Simulation summary

r2SCAN gives B2 ruthenium monoaluminide in Pm-3m, cubic a density of states N(E) averaged over approximately EF ± 0.2 eV of 0.762 states/eV per atom, a mean Fermi velocity ⟨vF⟩ of 5.770 10⁵ m/s and a melting point of 2647 K. Experimentally, it has a melting point of 2050 °C. r2SCAN+rVV10 gives GeGa2Te4 in R-3m a density of states N(E) averaged over approximately EF ± 0.2 eV of 0.409 states/eV per atom. PBE gives Ag3Li in Cmmm, orthorhombic a density of states N(E) averaged over approximately EF ± 0.2 eV of 0.298 states/eV per atom and a mean Fermi velocity ⟨vF⟩ of 10.59 10⁵ m/s. r2SCAN predicts that TaNbWC3 in P3m1 (-1% biaxial strain in the (0001) plane) has a density of states N(E) averaged over approximately EF ± 0.2 eV of 0.388 states/eV per atom, an E(ε) − E(0) of 3.958 meV atom⁻¹ and an average in-plane stress (σxx + σyy)/2 (tensile > 0) of -6.099 GPa. WC+SOC predicts that NTaTi in Cmmm, orthorhombic has a density of states N(E) averaged over approximately EF ± 0.2 eV of 0.563 states/eV per atom. PBEsol predicts that Ag in R-3m (at 8 GPa) has a density of states N(E) averaged over approximately EF ± 0.2 eV of 0.264 states/eV per atom and a mean Fermi velocity ⟨vF⟩ of 13.14 10⁵ m/s. PBEsol predicts that HfTa in P4/mmm, tetragonal (lattice fixed to that of NbTa) has a density of states N(E) averaged over approximately EF ± 0.2 eV of 1.308 states/eV per atom. PBEsol gives IrNi3Si2 in P-3m1, trigonal a density of states N(E) averaged over approximately EF ± 0.2 eV of 0.408 states/eV per atom.